Computed values

With r²SCAN, we obtain for SrPbS2 in I41/amd a ΔHf of -1.57 eV/atom. With r²SCAN+rVV10, we obtain for RbCu6P2 in P4/mmm a ΔHf of -0.17 eV/atom. Calculations on Pb5Al2Te8 in P-3m1 with r²SCAN+rVV10 yield a net magnetization of 0.00 Bohr magnetons per atom. Calculations on La2GeI2 in R-3m with r²SCAN+D4 (remark: without LO-TO splitting) yield a maximum zone-center phonon frequency (no LO-TO splitting) of 180 cm-1.